With r²SCAN+U, we obtain for Ba4Mn4O28P7V (P1) a shear modulus μ of 26 GPa and a Young's modulus of elasticity of 68 GPa.